V_O near the interface of amorphous SiO$_2$ deposited on monolayer MoS$_2$, 2.5 Å into the amorphous SiO2 from interface 1, total charge 0, reaction: Si-Si + HCl → Si-Cl + H-Si
functional: RPBE
remark: one path at one site in one model; not checked against measurements
energy of the initial state relative to the neutral site alone and HCl in the gas: 0.02 eV
energy of the transition state relative to the neutral site alone and HCl in the gas: 1.13 eV
energy of the final state relative to the neutral site alone and HCl in the gas: -1.60 eV